{"formula": "TaCoCuAl", "sg": "Pmm2", "xc": "DFT-PBEsol", "lowest Γ-point phonon frequency excluding acoustic modes (imaginary reported as negative) [cm^-1]": 88.59}
{"formula": "Rb₂AgAsF₆", "sg": "Fm3̄m", "case": "on the lattice of Rb2NaAsF6", "xc": "G0W0+BSE", "EB of the lowest-lying direct exciton [eV]": 1.554, "first bright exciton energy EX [eV]": 4.330, "refractive index n at 589 nm with electron-hole interaction": 1.804}
{"formula": "ScNbCo4", "sg": "F-43m", "case": "+1% biaxial strain in the (110) plane", "xc": "rMS-RPBEl", "volume per atom [Å³/atom]": 12.8}
{"formula": "VCo", "sg": "Cmmm", "xc": "DFT-r2SCAN", "volumetric mass density [g/cm³]": 7.995, "mean nearest-neighbour distance [Å]": 2.503, "mean nearest-neighbour (NN) distance of cobalt for a coordination number of 12 [Å]": 2.529}